First-principles data

We ran HSE06+D3(BJ) on SnMoS4 (tin molybdenum sulfide) (space group R3m) and found that its calculated band gap is 0.53 eV.
We ran HSE06 on Ca2CoO3 (calcium cobalt oxide) (space group Immm) and found that its calculated band gap is 2.50 eV.
We ran HSE06 on ordered Mg0.25Cd0.25Zn0.5Se0.5S0.5 (space group C2) (biaxially strained by -0.75% in the (001) plane) and found that its calculated band gap is 2.74 eV.
We ran PBEsol0 on HfSn2S4Se2 (space group Cm) (biaxially strained by -2.4% in the (001) plane) and found that its calculated band gap is 1.69 eV.
We ran HSE06 on Sn2Te3 (space group C2/m) and found that its calculated band gap is 0.00 eV.
We ran HSE06 on ordered In0.5Al0.5Ag3 (space group P-6m2) and found that its calculated band gap is 0.00 eV.
When Ta2W2Ru intermetallic (space group C2/m) is calculated with HSE03+SOC, the calculated band gap is 0.00 eV.
We ran SG4 on ordered Hg0.8Zn0.2Se0.4Te0.6 (space group R3m) and found that its calculated band gap is 0.00 eV.
We ran SG4 on SrNiSeO6 (space group P312) and found that its calculated band gap is 1.13 eV.
We ran HSE06 on Hf2ZnGa5 intermetallic (space group Cmmm) and found that its calculated band gap is 0.00 eV.
We ran BEEF-vdW on ordered Ga0.25Al0.75As0.5P0.25Sb0.25 (space group Pm) (remark: doubtful: the gap is so narrow that the bands may be crossed or inverted) and found that its calculated band gap is 0.14 eV.
When Li3AgI4 (space group I-42m) is calculated with r2SCAN+SOC, the calculated band gap is 3.58 eV.